When O interstitial near the amorphous Al2O3/amorphous InGa3Zn2O8 interface (1.9 Å into the amorphous InGa3Zn2O8 from interface 1, bonded to 2 Ga + 1 Zn at charge +1, bonded to 1 Ga + 1 In + 1 Zn at charge -2) is calculated with HISS (remark: one site in one model; includes a wider rearrangement of the stack; the defect moves or rebonds away from this site; not converged with the cell's size; the same calculation in HSE06 missed its lab check), the Fermi level above the amorphous InGa3Zn2O8 VBM at which charge states 0 and -2 have equal formation energy is 2.25 eV.